Formula & Symmetry & Case & Theory & ΔE vs. the undeformed cell [meV per atom] & Direction-averaged in-plane stress σ_ip (positive for tension) [GPa] \\
\hline
orthorhombic Ca3AsSb & Pmm2, orthorhombic & +1% isotropic strain within the (001) plane & PBE & 1.322 & 0.607 \\